Calculations on the etch reaction CoF2(s) + Hacac(g) → CoF(acac)(g) + HF(g) of solid CoF2 [P42/mnm] with RPBE//r²SCAN+rVV10 (remark: only r2SCAN+rVV10 has a lab check's verdict) yield an overall reaction energy per atom removed of 0.87 eV.
Calculations on Cl on O's site next to Fe on Ga's site in beta-Ga2O3 [C2/m] (charge +1, spin 5/2, on the O site with 3 Ga at a mean 1.91 Å and the Ga site with 6 O at a mean 2.00 Å, about C1 symmetry, nucleus: O with 3 Ga at 1.87 to 2.13 Å and 1 Fe at 1.94 Å, 1.94 Å from the atom with the most spin) with r²SCAN on HSE06 geometries yield a quadrupole coupling eQVzz/h of ¹⁷O of -2.26 MHz and a net spin on the atom (in its Voronoi cell) of 0.150 electrons.
Calculations on an ordered monolayer of the amine C8H19N (R-NH2 → RNH2*, R = octyl) on bare Cu(110) surface with rev-vdW-DF2 (remark: not checked against measurements; a thicker slab binds a little more weakly; a small difference, which magnifies errors) yield a reaction energy per added molecule (on going from 3.72 to 4.46 per nm², negative if favourable) of -0.8 eV and a reaction energy per added molecule (on going from 4.46 to 5.58 per nm², negative if favourable) of -1.1 eV.
With rev-vdW-DF2, we obtain for the reaction Rh(acac)(cod)* → Rh(acac)* + cod* on Rh(211) precovered with 11.2 B per nm² (1.78 nm² cell, acac: acetylacetonate, cod: 1,5-cyclooctadiene) (remark: this method missed its lab check on clean surfaces' barriers; the barrier may be far too high, as the path may not begin at the reactant's lowest pose; DFT didn't follow the whole path) an energy of the transition state relative to the gas-phase reactant of -2.32 eV.